Simulation summary

According to DFT (LDA), Pb3HgO4 (P4/mmm) has an enthalpy of formation of -0.9 eV atom⁻¹.
According to PET-OMat-S (machine-learned potential), K3NaFeCl6 (R-3m, rhombohedral) has an enthalpy of formation of -1.7 eV atom⁻¹.
At the PBE+D3(BJ) level, Cs2Rb2NCl (Pm, monoclinic) (remark: doubtful: it includes the strain energy of another functional's geometry) shows an enthalpy of formation of -0.4 eV atom⁻¹.
According to RPBE, PtGaAl (R-3m) (remark: doubtful: it includes the strain energy of another functional's geometry) has an enthalpy of formation of -0.7 eV atom⁻¹.
At the PBEsol+D3(BJ) level, a 2D sheet of Cd3Pb2SiCl18 shows an enthalpy of formation of -1.0 eV atom⁻¹.
According to DFT-PBEsol, TaPO (P21/c) has an enthalpy of formation of -1.5 eV atom⁻¹.
According to DFT-r2SCAN, Ga2AlP3 (Cmc2_1, orthorhombic) (Cmc21 ordering, 56% unlike pairs) (remark: doubtful: it includes the strain energy of another functional's geometry) has an enthalpy of formation of -0.6 eV atom⁻¹.
At the DFT-PBE level, Sm2TiAlO6 (P4/mmm, tetragonal) shows an enthalpy of formation of -3.2 eV atom⁻¹.